{"compound": "Ga2O3 with an amorphous structure", "system": "O atom (bonded to 3 Ga; 3.84 Å from the defect) at interstitial H (charge -1; as H on metal; nearest metals Ga at 1.5 Å, Ga at 2.5 Å, Ga at 2.8 Å, Ga at 3.0 Å and Ga at 3.2 Å)", "method": "r²SCAN", "remark": "such values missed their lab check; a learned potential made the glass; usually not the lowest form at this charge; includes a lasting rearrangement of the glass", "quadrupole coupling C_Q of ¹⁷O [MHz]": 5.90, "field-gradient asymmetry η": 0.23}
{"compound": "non-crystalline In–Ga–Zn oxide with [In]:[Ga]:[Zn] = 5:1:6", "system": "O atom (bonded to 2 In and 2 Zn; 3.95 Å from the defect) at interstitial H (charge -1; as H on metal; nearest metals In at 1.8 Å, In at 1.9 Å, In at 2.8 Å, Ga at 3.1 Å and In at 3.5 Å)", "method": "HSE06 on r2SCAN geometries", "remark": "such values missed their lab check; a learned potential made the glass; usually not the lowest form at this charge; includes a lasting rearrangement of the glass; the sign means little, as η is near 1", "quadrupole coupling C_Q of ¹⁷O [MHz]": 2.69}
{"compound": "amorphous InGaZnO4 (cooled at 270 K/ps)", "system": "O atom (bonded to 3 In and 1 Zn; 3.08 Å from the defect) at an O vacancy with one H 4.0 Å away (charge +1; as H on metal; the missing O was bonded to 1 In and 2 Zn; the metals nearest to the vacant site are Zn at 1.8 Å, In at 2.2 Å, Zn at 2.3 Å, In at 2.8 Å and Ga at 3.1 Å)", "method": "r²SCAN", "remark": "such values missed their lab check; a learned potential made the glass; includes a lasting rearrangement of the glass; the sign means little, as η is near 1", "quadrupole coupling C_Q of ¹⁷O [MHz]": -1.97, "field-gradient asymmetry η": 0.90}
{"compound": "amorphous Ga-Zn oxide (Ga:Zn = 2:1)", "system": "O atom (bonded to 2 Ga and 1 Zn; 3.11 Å from the defect) at an O vacancy (charge 0; the missing O was bonded to 3 Ga; nearest metals Ga at 1.4 Å, Ga at 2.2 Å, Ga at 2.8 Å, Zn at 3.3 Å and Ga at 3.3 Å)", "method": "LAK on r2SCAN geometries", "remark": "such values missed their lab check; a learned potential made the glass", "quadrupole coupling C_Q of ¹⁷O [MHz]": 4.17}
{"compound": "amorphous In-Ga-Zn oxide (In:Ga:Zn = 3:2:1)", "system": "O atom (bonded to 2 In and 1 Ga; 3.98 Å from the defect) at an O vacancy holding one H (charge +1; as H on metal; the missing O was bonded to 1 In, 2 Ga and 1 Zn; nearest metals Ga at 1.9 Å, In at 2.4 Å, Zn at 2.5 Å, Ga at 2.6 Å and Ga at 3.5 Å)", "method": "r²SCAN", "remark": "such values missed their lab check; a learned potential made the glass", "quadrupole coupling C_Q of ¹⁷O [MHz]": 5.91, "field-gradient asymmetry η": 0.48}
{"compound": "a-GaZnO (Ga:Zn = 1:2)", "system": "O atom (bonded to 1 Ga and 2 Zn; 3.54 Å from the defect) at interstitial H (charge -1; as a hydroxyl; nearest metals Zn at 2.5 Å, Ga at 2.5 Å, Zn at 2.6 Å, Ga at 2.7 Å and Zn at 2.8 Å)", "method": "LAK on r2SCAN geometries", "remark": "such values missed their lab check; a learned potential made the glass; it may ionize in a larger cell; metals trap two of the electrons, and in HSE06 such forms are almost never as stable as charge +1; the sign means little, as η is near 1", "quadrupole coupling C_Q of ¹⁷O [MHz]": -4.08}
{"compound": "amorphous Ga-Zn oxide (Ga:Zn = 5:1)", "system": "O atom (bonded to 3 Ga; 2.60 Å from the defect) at an O vacancy (charge +2; the missing O was bonded to 3 Ga and 1 Zn; nearest metals Zn at 2.3 Å, Ga at 2.4 Å, Ga at 2.5 Å, Ga at 2.6 Å and Ga at 3.2 Å)", "method": "LAK on r2SCAN geometries", "remark": "such values missed their lab check; a learned potential made the glass; includes a lasting rearrangement of the glass", "quadrupole coupling C_Q of ¹⁷O [MHz]": 5.80}
{"compound": "a-InZnO (In:Zn = 1:1)", "system": "O atom (bonded to 2 In and 2 Zn; to 2 In and 3 Zn without the defect; 3.85 Å from the defect) at interstitial H (charge -1; as H on metal; nearest metals In at 1.8 Å, Zn at 2.6 Å, In at 3.1 Å, Zn at 3.1 Å and Zn at 3.1 Å)", "method": "LAK on r2SCAN geometries", "remark": "such values missed their lab check; a learned potential made the glass; usually not the lowest form at this charge", "quadrupole coupling C_Q of ¹⁷O [MHz]": 1.59}
{"compound": "non-crystalline In–Ga–Zn oxide with [In]:[Ga]:[Zn] = 2:3:1", "system": "O atom (bonded to 2 In and 1 Ga; 3.38 Å from the defect) at interstitial H (charge +1; as a hydroxyl; nearest metals Ga at 2.5 Å, In at 2.6 Å, In at 2.8 Å, In at 2.8 Å and In at 3.1 Å)", "method": "HSE06 on r2SCAN geometries", "remark": "such values missed their lab check; a learned potential made the glass", "quadrupole coupling C_Q of ¹⁷O [MHz]": 5.53}
{"compound": "a-InGaO (In:Ga = 1:2)", "system": "O atom (bonded to 2 In and 2 Ga; 3.95 Å from the defect) at interstitial H (charge -1; as a hydroxyl; nearest metals Ga at 2.4 Å, In at 2.6 Å, Ga at 2.7 Å, Ga at 2.8 Å and Ga at 3.1 Å)", "method": "LAK on r2SCAN geometries", "remark": "such values missed their lab check; a learned potential made the glass; metals trap two of the electrons, and in HSE06 such forms are almost never as stable as charge +1; includes a lasting rearrangement of the glass", "quadrupole coupling C_Q of ¹⁷O [MHz]": -1.40}
{"compound": "amorphous In-Ga oxide (In:Ga = 2:1)", "system": "O atom (bonded to 3 In; 3.38 Å from the defect) at interstitial H (charge -1; as a hydroxyl; nearest metals Ga at 2.3 Å, In at 2.4 Å, In at 2.5 Å, In at 2.7 Å and In at 2.8 Å)", "method": "HSE06 on r2SCAN geometries", "remark": "such values missed their lab check; a learned potential made the glass; it may ionize in a larger cell; metals trap two of the electrons, and in HSE06 such forms are almost never as stable as charge +1", "quadrupole coupling C_Q of ¹⁷O [MHz]": -3.92}
{"compound": "a-GaZnO (Ga:Zn = 1:5)", "system": "O atom (bonded to 1 Ga and 2 Zn at 1.83 to 1.98 Å) (the lower in coupling of 2 such), melt-quench model no. 5, without defects", "method": "r²SCAN", "remark": "such values missed their lab check; a learned potential made the glass", "quadrupole coupling C_Q of ¹⁷O [MHz]": -4.94, "field-gradient asymmetry η": 0.77}
{"compound": "a-GaZnO (Ga:Zn = 1:1)", "system": "O atom (bonded to 1 Ga and 2 Zn; 2.74 Å from the defect) at an O vacancy holding one H (charge +1; as H on metal; the missing O was bonded to 2 Ga and 1 Zn; nearest metals Ga at 1.6 Å, Ga at 2.0 Å, Zn at 2.5 Å, Zn at 3.1 Å and Zn at 3.3 Å)", "method": "HSE06 on r2SCAN geometries", "remark": "such values missed their lab check; a learned potential made the glass", "quadrupole coupling C_Q of ¹⁷O [MHz]": 5.63}
{"compound": "non-crystalline In–Ga–Zn oxide with [In]:[Ga]:[Zn] = 3:1:1", "system": "O atom (bonded to 3 In and 1 Zn; 3.81 Å from the defect) at interstitial H (charge -1; as a hydroxyl; nearest metals In at 2.4 Å, In at 2.7 Å, In at 2.7 Å, In at 3.0 Å and Ga at 3.2 Å)", "method": "HSE06 on r2SCAN geometries", "remark": "such values missed their lab check; a learned potential made the glass; the structure isn't a minimum in HSE06; it may ionize in a larger cell; metals trap two of the electrons, and in HSE06 such forms are almost never as stable as charge +1", "quadrupole coupling C_Q of ¹⁷O [MHz]": 1.91}
{"compound": "non-crystalline In–Ga–Zn oxide with [In]:[Ga]:[Zn] = 1:4:1", "system": "O atom (bonded to 1 In and 2 Ga at 1.78 to 2.15 Å), melt-quench model no. 4, without defects", "method": "r²SCAN", "remark": "such values missed their lab check; a learned potential made the glass", "quadrupole coupling C_Q of ¹⁷O [MHz]": 5.16, "field-gradient asymmetry η": 0.71}
{"compound": "a-InGaO (In:Ga = 1:5)", "system": "O atom (bonded to 3 Ga at 1.84 to 2.15 Å), melt-quench model no. 4, without defects", "method": "HSE06 on r2SCAN geometries", "remark": "such values missed their lab check; a learned potential made the glass", "quadrupole coupling C_Q of ¹⁷O [MHz]": 5.78}
{"compound": "amorphous In-Zn oxide (In:Zn = 1:2)", "system": "O atom (bonded to 4 In; 2.77 Å from the defect) at interstitial H (charge -1; as H on metal; nearest metals Zn at 1.6 Å, In at 2.2 Å, Zn at 2.4 Å, In at 3.1 Å and Zn at 3.1 Å)", "method": "LAK on r2SCAN geometries", "remark": "such values missed their lab check; a learned potential made the glass; usually not the lowest form at this charge", "quadrupole coupling C_Q of ¹⁷O [MHz]": -2.45}
{"compound": "a-InZnO (In:Zn = 1:5)", "system": "O atom (bonded to 4 Zn; 3.33 Å from the defect) at an O vacancy (charge +2; the missing O was bonded to 1 In and 3 Zn; nearest metals Zn at 2.2 Å, In at 2.3 Å, Zn at 2.3 Å, Zn at 2.5 Å and Zn at 3.3 Å)", "method": "LAK on r2SCAN geometries", "remark": "such values missed their lab check; a learned potential made the glass", "quadrupole coupling C_Q of ¹⁷O [MHz]": 0.55}
{"compound": "amorphous In-Ga oxide (In:Ga = 3:1)", "system": "O atom (bonded to 3 In and 1 Ga; 3.47 Å from the defect) at an O vacancy holding one H (charge -1; as H on metal; the missing O was bonded to 4 In; nearest metals In at 1.7 Å, In at 2.3 Å, In at 2.4 Å, In at 2.7 Å and In at 3.2 Å)", "method": "HSE06 on r2SCAN geometries", "remark": "such values missed their lab check; a learned potential made the glass; it may ionize in a larger cell; metals trap two of the electrons, and in HSE06 such forms are almost never as stable as charge +1", "quadrupole coupling C_Q of ¹⁷O [MHz]": -2.12}
{"compound": "a-InZnO (In:Zn = 2:1)", "system": "O atom (bonded to 2 In and 2 Zn; 3.03 Å from the defect) at an O vacancy with one H 3.3 Å away (charge -1; as H on metal; the missing O was bonded to 3 In and 1 Zn; the metals nearest to the vacant site are In at 1.8 Å, In at 1.9 Å, In at 2.0 Å, In at 3.4 Å and In at 3.5 Å)", "method": "LAK on r2SCAN geometries", "remark": "such values missed their lab check; a learned potential made the glass; metals trap two of the electrons, and in HSE06 such forms are almost never as stable as charge +1", "quadrupole coupling C_Q of ¹⁷O [MHz]": 1.22}
{"compound": "amorphous In2O3", "system": "O atom (bonded to 4 In at 2.14 to 2.39 Å), defect-free, quenched sample 5", "method": "HSE06 on r2SCAN geometries", "remark": "such values missed their lab check; a learned potential made the glass", "quadrupole coupling C_Q of ¹⁷O [MHz]": 2.64}